Calculated properties

Within r2SCAN+rVV10, one H2 molecule in GeSe with an amorphous structure (static structure, most stable location in one simulation box, center-to-nearest-atom distance in undisturbed glass: 3.35 Å, shortest contact: H···Se 3.09 Å) (remark: a learned potential made the glass) is found to have a q_Bader(molecule) of -0.02 e, a separation of the bonded atoms in the molecule of 0.748 Å, a max. glass-atom displacement of 0.07 Å and a strain energy E_strain of the host glass of 0.00 eV.